DFT results

Compound, Space group, Theory, Remark, Result
IrPt6Ag3, P3m1, MACE-MPA-0 (machine-learned potential), without LO-TO splitting, maximum zone-center phonon frequency (no LO-TO splitting) 156 cm⁻¹
LiCu₃, "Pm3̄m, #221", OFR2, -, formation enthalpy 0.0 eV atom⁻¹
PbHgSe2, Pnma, PET-OMAD-S (machine-learned potential), -, cell volume per atom 27 Å^3/atom
Cs₂CoSeSF, "Cm, #8", HSE06 hybrid DFT, -, cell volume per atom 23 Å^3/atom